First-principles data

- GaSCl (space group P21/m): HSE06+D3 volumetric mass density 2.953 g/cm^3, mean nearest-neighbor separation 2.183 angstrom, a-axis length 5.583 angstrom, lattice parameter b 3.663 angstrom, lattice constant c 7.548 angstrom, conventional unit-cell parameter β 90.48 deg
- Fe6SbSi (space group P4/mmm): PBEsol volumetric mass density 8.648 g/cm^3, mean nearest-neighbor separation 2.444 angstrom, a-axis length 3.964 angstrom, lattice constant c 5.924 angstrom, mean bond length between the Sb site and its 14 nearest neighbours 2.675 angstrom
- Mo7Rh (space group P4/mmm): r2SCAN volumetric mass density 10.40 g/cm^3, mean nearest-neighbor separation 2.700 angstrom, a-axis length 6.262 angstrom, lattice constant c 3.152 angstrom, mean bond length between the Rh site and its 14 nearest neighbours 2.918 angstrom
- LaRh2B2P (space group I4/mmm): r2SCAN volumetric mass density 7.279 g/cm^3, mean nearest-neighbor separation 2.206 angstrom, a-axis length 4.010 angstrom, lattice constant c 11.27 angstrom, mean bond length between the P site and its 2 nearest neighbours 2.030 angstrom
- Cd3Zn4S7 (space group R3m): r2SCAN volumetric mass density 4.448 g/cm^3, mean nearest-neighbor separation 2.384 angstrom, a-axis length 3.940 angstrom, lattice constant c 68.56 angstrom, mean bond length between the S site and its 4 nearest neighbours 2.428 angstrom
- Cu3Ag (space group I4/mmm): r2SCAN volumetric mass density 9.576 g/cm^3, mean nearest-neighbor separation 2.635 angstrom, a-axis length 3.727 angstrom, lattice constant c 7.453 angstrom, mean bond length between the Cu site and its 12 nearest neighbours 2.635 angstrom
- FeSi-type RuGe, uniaxial strain ε = -3% along [001]: r2SCAN volumetric mass density 10.16 g/cm^3, mean nearest-neighbor separation 2.440 angstrom, shortest Ge nearest-neighbour distance 2.440 angstrom, longest Ge bond length in the first coordination shell 3.058 angstrom, average lateral strain 1.153 %
- SnPb3CGe3 (space group P3m1): r2SCAN volumetric mass density 7.312 g/cm^3, mean nearest-neighbor separation 2.562 angstrom, a-axis length 4.239 angstrom, lattice constant c 14.16 angstrom, mean first-shell distance ⟨R⟩ for the Pb site 2.640 angstrom